First-principles data

| Compound | Symmetry | Functional | Remark | Electron band mass [mₑ] |
|---|---|---|---|---|
| ZrTi$_2$SeS$_5$ | Cm, #8 | OFR2 | doubtful | 0.64 |